Simulation summary

Formula & Symmetry & Theory & Volume [Å³ per atom] \\
\hline
KNa2Ag3Sb2 & R-3m & r2SCAN & 27.2 \\